Simulation summary

BN in F-43m, C on B's site, charge +1, atom: N with 1 C at 1.51 Å and 3 B at 1.60 Å, 1.5 Å from the defect by r²SCAN -> QTAIM atomic charge of N in the ground state -1.76 e, defect-induced change in the Bader charge on nitrogen 0.43 e
dissociative attachment of a free electron to an isolated PN molecule to form P⁻ and N, parent molecule: phosphorus mononitride by CCSD(T)//ωB97X-D3(BJ) (remark: not checked against measurements) -> thermochemical threshold at 0 K 5.39 eV
aqueous half-reaction [Co(C3H4N2)(H2O)5]³⁺ + e⁻ ⇌ [Co(C3H4N2)(H2O)5]²⁺, ligand, in any protonation state: pyrazole by ωB97M-V/SMD//B3LYP-D4 with 12 explicit outer waters (remark: the method's mean absolute error on like measurements is 0.19 V) -> standard electrode potential relative to the standard hydrogen electrode (SHE) 1.68 V
amorphous gallium-zinc oxide (1:1 Ga:Zn), Ga atom (bonded to 4 O; 2.71 Å from the defect) at interstitial H (charge +1; as a hydroxyl; nearest metals Ga at 2.2 Å, Zn at 2.4 Å, Zn at 2.5 Å, Zn at 2.6 Å and Ga at 2.7 Å) by r²SCAN (remark: not checked against measurements; a learned potential made the glass; without the cell's charged background, about 0.2 eV higher per unit of positive charge; with the core hole its sign may differ) -> Ga 1s BE shift (initial state only) vs. mean Ga BE of the defect-free film 0.21 eV, change in the atom's initial-state Ga 1s binding energy on introducing the defect 0.17 eV